First-principles data

Compound	Symmetry	Case	Functional	Remark	Result
ZrSi2	Cmcm	V_Zr–S complex, nearest neighbours of S: 2 Si, 5 Zr, off-lattice Si, with vacancy formation, S from H2S → H2 release, extracted Zr to elemental Zr	PBEsol on rescaled r²SCAN geometries	not checked against measurements	solution energy without ZPE correction 4.64 eV; solution energy including r2SCAN zero-point energy 4.54 eV
RuSi	Pm-3m	Ir on Si's site, rich limits set by the pure elements or spontaneous vacancies, ignoring other compounds	PBEsol on r²SCAN geometries	not checked against measurements	solution energy of Ir under Ru-rich conditions, relative to bulk Ir 2.20 eV; solution energy of Ir under Si-rich conditions, relative to bulk Ir 3.12 eV